DFT results

fluorite-type AuGa2 by DFT-r2SCAN (remark: without LO-TO splitting) -> ω_max(Γ) 149 cm^-1
Ag2GaAlS4 (I-4), at 300 K by DFT-r2SCAN -> lattice thermal conductivity 0.92 W/m-K, κ_L (isotopically pure) 0.93 W/m-K, κ_L at 100 nm grain size 0.74 W/m-K, thermal diffusivity of the lattice 0.53 mm²/s, constant-volume heat capacity 1.73 MJ/(m³ K), heat-capacity-weighted anharmonic linewidth-to-frequency ratio in percent 3.8
As4 O9 Y2 (P-1, no. 2) by DFT-r2SCAN -> phonon cutoff frequency 857 cm^-1, frequency of the highest longitudinal optical (LO) mode at the Γ point 857 cm^-1, arithmetic mean of the phonon frequencies 344 cm^-1, Debye temperature θ_D from the average phonon frequency 659 K, max. phononic bandgap width 19 cm^-1, zero-point vibrational energy 63.9 meV/atom
La2Br5 (P21/m) by r²SCAN+rVV10 -> F_vib(50 K) 19 meV/atom, F_vib(100 K) 12 meV/atom, F_vib(200 K) -16 meV/atom, F_vib(298 K) -56 meV/atom, F_vib(600 K) -223 meV/atom, F_vib(1000 K) -505 meV/atom